First-principles data

## Zn₅Se₄Te in I4̄m2, (100) biaxial strain, ε = -2%
PBE results
energy relative to the unstrained cell: 6.820 meV/atom
mean in-plane stress, positive in tension: -2.135 GPa